Computed values

HSE06 predicts that GeS2 (space group I-42d) has a computed band gap of 3.8 eV. In experiments on GeS2 (phase not stated), the band gap is 3.4 eV. HSE06 predicts that hexagonal Gd2O3 (space group P-3m1) (remark: doubtful: the k-points may have missed a band edge, or a crossing of bands) has a computed band gap of 5.6 eV. Experimentally, Gd2O3 (bixbyite, Ia-3) has a band gap of 5.3 eV. HSE06+D3(BJ) gives HfTiTe4 (space group C2/m) a computed band gap of 0.0 eV. OFR2 gives TaIrRhZn (space group I-4m2) a computed band gap of 0.0 eV.